{"formula": "ZrNbMoN5", "sg": "P4mm", "xc": "r2SCAN", "ρ [g cm⁻³]": 5.30, "decomposition energy (negative if stable) [meV per atom]": 155, "E_coh [eV atom⁻¹]": 6.11, "density of states at the Fermi energy [per eV per atom]": 0.07}
{"formula": "Cr1 Nb11 O12", "sg": "#139", "xc": "r2SCAN", "ρ [g cm⁻³]": 7.11, "decomposition energy (negative if stable) [meV per atom]": 26, "E_coh [eV atom⁻¹]": 6.69, "density of states at the Fermi energy [per eV per atom]": 0.30}
{"formula": "Si1 Ta1", "sg": "#8", "xc": "r2SCAN", "ρ [g cm⁻³]": 11.33, "decomposition energy (negative if stable) [meV per atom]": 105, "E_coh [eV atom⁻¹]": 6.79, "density of states at the Fermi energy [per eV per atom]": 0.41}
{"formula": "Pt4 Si1", "sg": "#12", "xc": "r2SCAN", "ρ [g cm⁻³]": 17.23, "decomposition energy (negative if stable) [meV per atom]": 14, "E_coh [eV atom⁻¹]": 5.95, "density of states at the Fermi energy [per eV per atom]": 0.51}